crystal, system, theory, remark, N-H bond length (charge state +2) [Å], harmonic N-H stretch wavenumber (charge state +2) [cm-1], anharmonic N-H stretch wavenumber (charge state +2) [cm-1], harmonic N-D stretch wavenumber (charge state +2) [cm-1], anharmonic N-D stretch wavenumber (charge state +2) [cm-1]
Si on Ga's site with added H near the interface of Si3N4 on the polar faces of GaN, "Si3N4/GaN interface 1, gallium-polar (0001) orientation of the GaN, 3.3 Å into the GaN", r2SCAN, one site in one model; the passivant doesn't stay bonded at the defect; this method missed its lab check, 1.018, 3418, 3247, 2498, 2406